Within DFT-r2SCAN, Eu₄O₄SeS (C2/m) is found to have a density of states within about 0.4 eV of the Fermi energy of 0.752 states/eV per atom, a spin polarization near the Fermi level of 94.86 %, a maximum zone-centre phonon frequency ω_max of the modelled cell of 445.5 cm-1 and a max. atomic spin moment ms of 6.123 μB.
Within DFT-r2SCAN, LiBa2O6I (Fm-3m) is found to have an average volume per atom of 13.8 Å^3/atom.
Within DFT-HSE06, ordered CrIn₀.₅Ga₀.₅O₃ (Pm) (remark: doubtful: the cells may differ in a second way, such as a distortion that only some of them made, so their differences needn't come from the stated change) is found to have an average volume per atom of 10.8 Å^3/atom.
Within PET-OMat-S (machine-learned potential), Rh₃Ir (Pm3̄m) (uniaxial strain ε = -3% along [001]) is found to have an E(ε) − E(0) of 13.05 meV atom⁻¹ and a uniaxial stress (tension positive) of -9.915 GPa.